Simulation summary

FeP2RuSc (space group I-4m2) by DFT (r2SCAN) -> bulk resistivity times mean free path along the axis where the product is largest 18.2 ×10⁻¹⁶ Ω m²